ScZrPtPd [F-43m] by GGA-PBEsol => elastic tensor component C44 46.52 GPa, Poisson's ratio from the Hill-averaged bulk and shear moduli 0.397, speed of sound (longitudinal, polycrystalline) 4.410 km/s, shear sound speed (polycrystalline) 1.823 km/s, elastic Debye temperature θD 235.4 K
A15 AuNb3, neutral vacant Au site, 32-site supercell by r²SCAN => average nearest-neighbor outward relaxation at the defect site -0.072 Å, maximum atomic displacement in the host lattice 0.082 Å
MgSc2Fe [P4/mmm], (110) surface, 6.6 Å film by MACE-MPA-0 (machine-learned potential) => surface formation energy 1.18 J/m²
Ba2CuPtSb2 [P-6m2], neutral vacant Cu site, 24-site supercell by r²SCAN => average nearest-neighbor outward relaxation at the defect site 0.089 Å, maximum atomic displacement in the host lattice 0.089 Å
ClSbSr4Te2 (100) [I4/mmm], film 13.0 angstroms in thickness by r²SCAN => theoretical smallest direct gap 1.506 eV
In2PSb (010) [Cm], film 4.4 angstroms in thickness by HSE06 => E_vac − E_CBM 3.35 eV
NbW3Pt2Al6 [R3m] by revTPSS (remark: doubtful: it includes the strain energy of another functional's geometry) => mixing enthalpy with respect to R-3m W2PtAl3 and R-3m Nb2PtAl3 -16.40 meV/atom
Ca4AuAg2 [R-3m], neutral C interstitial, 28-atom cell by r²SCAN => maximum atomic displacement in the host lattice 0.365 Å
Ag2AlCa5 [Fmmm] by r²SCAN => near-Fermi-level density of states (DOS, window half-width ≈ 0.4 eV) 0.627 states/eV per atom
sodalite-type Al6Cd4O12S, neutral vacant O site, 46-site supercell by HISS => theoretical widest DOS gap near the Fermi level EF 3.548 eV, theoretical ε(lowest unoccupied) − ε(highest occupied) 3.548 eV
Co5IrSc6 (010) [Cmmm], film 13.1 angstroms in thickness by r2SCAN+rVV10 => near-Fermi-level density of states (DOS, window half-width ≈ 0.2 eV) 0.533 states/eV per atom, maximum local spin moment 1.489 μ_B
SbSc2Te [R-3m], neutral vacant Sc site, relative to the pure elements, supercell of 28 atoms by GGA-PBEsol => formation energy 1.51 eV
AgBiSn [R-3m] by MACE-MPA-0 (machine-learned potential) => bulk elastic modulus 28 GPa
CdS2Sn [P4/mmm], neutral interstitial Cd, relative to the pure elements, supercell of 32 atoms by r2SCAN+rVV10 => formation energy 2.20 eV
Hf2RhNiCu2Al2 [P-4m2], Ru substituting for Rh, 1 in 4 by vdW-DF2 => near-Fermi-level density of states (DOS, window half-width ≈ 0.4 eV) 0.536 states/eV per atom
CaGaRh2Si [P4/nmm] by MACE-MPA-0 (machine-learned potential) => E_f -0.89 eV/atom
Cr4MoPt [F-43m], W substitutional on Cr, 1/16 substitution by LAK => near-Fermi-level density of states (DOS, window half-width ≈ 0.4 eV) 0.865 states/eV per atom
Mg2O3Zn, thin (001)-oriented layer, film thickness ~13 Å, {100}-oriented with respect to the parent cubic axes by HSE12s => theoretical smallest direct gap 4.441 eV
Ag2LaLiP2 [P-3m1] by GGA-PBEsol => E_f -0.75 eV/atom
TiO [P-62m], Co substituting for Ti (6-fold site), 1 in 18 by GGA-PBEsol => near-Fermi-level density of states (DOS, window half-width ≈ 0.4 eV) 0.245 states/eV per atom, spin polarization P close to the Fermi level -2.99 %, net spin magnetisation per cell 1.426 μ_B, maximum local spin moment 1.282 μ_B
AsCa2NZn [P4/mmm] by r²SCAN => near-Fermi-level density of states (DOS, window half-width ≈ 0.4 eV) 0.090 states/eV per atom
ScPd2Zn3 [P6/mmm] by r2SCAN+SOC => near-Fermi-level density of states (DOS, window half-width ≈ 0.4 eV) 0.524 states/eV per atom
NbRu3Si2 [P4/mmm] by GGA-PBEsol (remark: doubtful) => near-Fermi-level density of states (DOS, window half-width ≈ 0.4 eV) 0.536 states/eV per atom
θ-Al2O3 [C2/m], H substitutional on O (site 2 of 3), 1/36 substitution by r²SCAN (remark: doubtful: a missing or small moment may come from starting with too little spin, or none) => theoretical widest DOS gap near the Fermi level EF 4.966 eV, theoretical ε(lowest unoccupied) − ε(highest occupied) 0.000 eV [experiment: undoped Al2O3 (θ, C2/m): band gap = 7.4 eV]
Hg3Te4Zn [Pc] by Stillinger-Weber (force field) => volume 32.3 A^3/atom
AgAuBInSe4 [I-4] by PET-OMat-S (machine-learned potential) (remark: doubtful: the cell and its end members may not have kept one structure) => mixing enthalpy with respect to I-4 Ag2InBSe4 and I-4 Au2InBSe4 -1.728 meV/atom
Sn2SSe3 [R-3m], sheet, 1 layer by rev-vdW-DF2 => E_vac − E_CBM 5.58 eV
γ-Fe, substitutional Ge, 1/27 substitution by r2SCAN+rVV10 => substitutional energy -0.55 eV
MgCu6Si2 [P4/mmm], neutral Mg vacancy, 36-atom cell by r²SCAN => average nearest-neighbor outward relaxation at the defect site 0.002 Å, maximum atomic displacement in the host lattice 0.033 Å
Al3CuNi (11-20) [R3m], film 6.9 angstroms in thickness by r²SCAN => electron work function 4.33 eV
Nb6Se3S [Amm2] by MACE-MPA-0 (machine-learned potential) (remark: doubtful: it includes the strain energy of another functional's geometry) => E_f -0.67 eV/atom
rutile VO2 [P42/mnm], Mo substituting for V, 1 in 8 by r²SCAN => unit-cell parameter a 4.573 Å, cell length c 2.869 Å, average bond length at the dopant site (6 nearest neighbors) 1.926 Å, change in average atomic volume 2.841 %